Calculated properties

Formula	Symmetry	System	Method	Remark	Result
amorphous Ga-Zn oxide (Ga:Zn = 1:2)	-	O atom (neighbours Zn at 1.97 Å (which has 4 O), Zn at 1.99 Å (4 O), Ga at 2.06 Å (5 O), Zn at 2.11 Å (5 O); 2.62 Å from the defect) at an O vacancy (charge +2; the missing O was bonded to 4 Zn; nearest metals Zn at 2.2 Å, Zn at 2.6 Å, Zn at 3.0 Å, Ga at 3.1 Å and Zn at 3.2 Å)	HSE06 on r²SCAN geometries	such values missed their lab check; a learned potential made the glass; the sign means little, as η is near 1	¹⁷O C_Q -2.41 MHz; quadrupolar asymmetry parameter η$_Q$ 1
gas-phase reaction TaMeCl4 → TaMeCl3 + Cl	-	-	r²SCAN-D4//PBE0-D3(BJ)	-	bond-breaking enthalpy at 298 K 383.9 kJ/mol
diamond-cubic Ge	-	substitutional Pb impurity (Pb$_{\mathrm{Ge}}$), N$_{defect}$ = 1E+20 cm-3, zero defect charge	r²SCAN + T-matrix and Boltzmann transport	this method missed its lab check	mean phonon relaxation rate due to defect scattering at 0.5 THz 0.050 ns⁻¹; mean phonon relaxation rate due to defect scattering at 1 THz 1.7 ns⁻¹; mean phonon relaxation rate due to defect scattering at 1.5 THz 140 ns⁻¹; mean phonon relaxation rate due to defect scattering at 2 THz 52 ns⁻¹; mean phonon relaxation rate due to defect scattering at 3 THz 42 ns⁻¹; mean phonon relaxation rate due to defect scattering at 4 THz 10 ns⁻¹
the reaction CH3OH* + Br* → CH3O* + HBr* on Mo(110)	-	-	r²SCAN+rVV10//rev-vdW-DF2	the same calculation in rev-vdW-DF2 missed its lab check	ΔE‡ from the separately adsorbed reactants 1.43 eV
amorphous indium gallium zinc oxide with an atomic ratio of In:Ga:Zn = 5:1:6	-	O atom (bonded to 4 In and 1 Ga; to 3 In and 1 Ga without the defect; 3.37 Å from the defect) at interstitial H (charge -1; as H on metal; nearest metals Zn at 1.6 Å, In at 2.0 Å, Zn at 3.0 Å, Ga at 3.1 Å and Zn at 3.2 Å)	LAK on r²SCAN geometries	such values missed their lab check; a learned potential made the glass; usually not the lowest form at this charge	¹⁷O C_Q 2.95 MHz
low-density amorphous InGaZnO$_4$ (5.53 g/cm³)	-	In atom (bonded to 5 O; to 6 O without the defect; 3.69 Å from the defect) at interstitial H (charge -1; as H on metal; nearest metals Zn at 1.7 Å, Ga at 1.8 Å, Zn at 2.2 Å, Ga at 2.9 Å and Ga at 3.1 Å)	LAK on r²SCAN geometries	such values missed their lab check, which had only other elements; a learned potential made the glass; usually not the lowest form at this charge	¹¹⁵In quadrupole coupling C_Q (eQV_zz/h) -165 MHz
amorphous In-Ga-Zn oxide (In:Ga:Zn = 3:1:2)	-	O atom (neighbours Ga at 1.90 Å (which has 5 O), In at 2.04 Å (5 O), In at 2.20 Å (6 O)), defect-free, quenched sample 2	r²SCAN ΔSCF	not checked against measurements; a learned potential made the glass	O 1s core-level binding energy shift relative to the O average in the defect-free film -0.19 eV
SiMe4 adsorbed on β-Si3N4(0001) with 6.0 NH2 and 6.0 NH per nm²	-	coverage 0.67 per nm², intact	r²SCAN+rVV10	not checked against measurements	adsorption energy, negative when adsorption is favourable -0.42 eV
wurtzite GaN doped with 4.17% B on the cation sites	-	+1% biaxially strained (0001) film, disorder represented by a single Ga$_{46}$B$_2$N$_{48}$ SQS, concerted polarization flip through the flat-layered hexagonal structure	r²SCAN	-	P$_{sp}$ (half the switching charge along c) 132.2 μC/cm²
gas-phase oxidative addition of Si2H6 to Mo(CO)5 to form Mo(SiH3)2(CO)5	-	-	r²SCAN-D4//ωB97X-D3(BJ)	the same calculation in ωB97M-V missed its lab check on transition metals' reaction enthalpies; the bond is only partly broken in the product	heat of reaction ΔH at 298 K -53.2 kJ/mol
4-atom Ti cluster on bare TiN(111), ending in Ti	-	most stable structure that is 3D or stands on the surface	GGA-PBEsol	includes a change of the slab's own moment; the slab's magnetism may be an artefact	minimum intra-cluster Ti-Ti bond length 2.36 Å; shortest bond length to surface Ti 2.37 Å; Bader net charge on the supported cluster (positive = electron-deficient) -0.23 e; cluster net spin magnetic moment from Hirshfeld analysis 0.0 Bohr magnetons; adhesion energy of the cluster to the support, without cluster relaxation energy (positive = attractive) 11.03 eV
parallel bilayer of BN in Ab Ab stacking	-	bottom-up stacking notation, uppercase anions	LDA	not checked against measurements	energy relative to Ab Bc stacking 26.43 meV per unit cell; interlayer gap Δz between the interfacial atomic planes 3.581 Å
MoO$_2$F$_4$²⁻ (aq)	-	singlet with an octahedral ligand arrangement	B3LYP-D4/C-PCM with no outer waters	-	zero-point energy 34.8 kJ/mol; coordination number of molybdenum 6
gaseous OsF6	-	name: osmium hexafluoride	PBE0-D3(BJ)//ωB97X-D3(BJ)	the singlet is spin-contaminated, so the true gap is probably about twice this	singlet–triplet splitting ΔE$_{ST}$ (singlet minus triplet, no ZPE) 0.32 eV
wurtzite GaN	P6$_3$mc	Nb atom occupying a Ga lattice site (Nb$_{\mathrm{Ga}}$), total magnetic moment 0 μB for q = +2 and 1 μB for q = +1	r²SCAN	this method missed its lab check	transition level ε(2+/1+) measured from the VBM 1.91 eV; transition level ε(2+/1+) measured down from the CBM 0.46 eV
CaSi	Cmcm	Ca-on-Si antisite (Ca$_{\mathrm{Si}}$)	RPBE + dilute-defect thermodynamics with r²SCAN vibrations	not checked against measurements	log10 of the equilibrium defect site fraction (per lattice site) at 400 °C, on-stoichiometry -22.2; log10 of the equilibrium defect concentration per lattice site at 400 °C with 0.2 at.% excess Ca -9.6; log10 of the equilibrium defect concentration per lattice site at 400 °C with 0.2 at.% excess Si -32.5